Within r²SCAN+rVV10, the reaction Mo(NtBu)2(NMe2)* + H2 → MoH(NtBu)2* + HNMe2 on hydroxylated monoclinic ZrO2(-111), with 4.5 bridging OH per nm², carrying the product of O-H* + Mo(NtBu)2(NMe2)2 → O-Mo(NtBu)2(NMe2)* + HNMe2 (surface cell area 1.33 nm²) is found to have a zero-point correction to the TS energy referenced to the separated reactants of 0.14 eV.
Within r²SCAN+rVV10, the reaction C4H3S* + H2O → thiophene + OH* at a full inhibitor layer of thiophene (bound by thiophene → C4H3S* + ½ H2; 4.7 per nm²) on bare Cu(111) (1.48 nm² cell) (remark: the reference surface relaxed to a lower form; the surface rearranged as it relaxed) is found to have a zero-point correction to the TS energy referenced to the separated reactants of -0.04 eV.
The reaction MoOF3* + H2 → MoHOF2* + HF on wurtzite CoO(0001) with 5.7 bridging OH per nm² (a model of cobalt's native oxide), carrying the product of MoOF4 → MoOF3* + F* (surface cell area 1.40 nm²) was studied in r²SCAN+rVV10 (remark: the precursor's own reaction is doubtful; the saddle covers only part of the step), where its zero-point correction to the TS energy referenced to the separated reactants equals 0.10 eV.
Within r²SCAN+rVV10, the reaction O-H* + MoO2(acac)2 → O-MoO2(acac)* + Hacac (MoO2(acac)2 = bis(acetylacetonato)dioxomolybdenum) on Cu2O(100) with 5.6 bridging OH per nm² (a model of copper's native oxide) (1.43 nm² cell) (remark: crowded by its periodic images; the saddle covers only part of the step) is found to have a zero-point correction to the TS energy referenced to the separated reactants of 0.04 eV.
The reaction OH* + Hhfac → hfac* + H2O (Hhfac = hexafluoroacetylacetone (enol)) on amorphous HfO2 with 6.7 OH/nm² (surface cell area 1.19 nm²) was studied in r²SCAN+rVV10 (remark: one patch of a glass that a learned potential made), where its zero-point correction to the TS energy referenced to the separated reactants equals 0.01 eV.
Within r²SCAN+rVV10, the reaction C4H12NSi* + H2O → C4H13NSi + OH* at a full inhibitor layer of bis(dimethylamino)dimethylsilane (bound by SiMe2(NMe2)2 → SiC4H12N* + C2H6N*; 1.3 per nm²) on clean C54-TiSi2(001) surface (surface cell area 1.57 nm²) (remark: the slab has a lower form) is found to have a zero-point correction to the TS energy referenced to the separated reactants of -0.08 eV.
Within r²SCAN+rVV10, the reaction Ru(acac)(CO)2* + H2 → RuH(CO)2* + Hacac on amorphous Si3N4 with 4.3 NH2 and 4.3 NH per nm², carrying the product of N-H* + Ru(acac)2(CO)2 → N-Ru(acac)(CO)2* + Hacac (surface cell area 2.33 nm²) (remark: one patch of a glass that a learned potential made; the precursor's own reaction is doubtful; the slab has a lower form) is found to have a zero-point correction to the TS energy referenced to the separated reactants of 0.11 eV.
Within r²SCAN+rVV10, the reaction O-H* + HfCp(NMe2)3 → O-Hf(NMe2)3* + CpH (HfCp(NMe2)3 = (cyclopentadienyl)tris(dimethylamido)hafnium) on amorphous InGaZnO4 with 6.9 OH/nm² (surface cell area 1.16 nm²) (remark: crowded by its periodic images; one patch of a glass that a learned potential made; the slab has a lower form) is found to have a zero-point correction to the TS energy referenced to the separated reactants of -0.06 eV.
Within r²SCAN+rVV10, the reaction C4H11OSi* + H2 → SiMe3(OMe) + H* at a full inhibitor layer of methoxytrimethylsilane (bound by SiMe3(OMe) → SiC4H11O* + ½ H2; 2.5 per nm²) on clean Ru(0001) (surface cell area 1.57 nm²) (remark: some of the layer's molecules broke further as it was packed) is found to have a zero-point correction to the TS energy referenced to the separated reactants of 0.07 eV.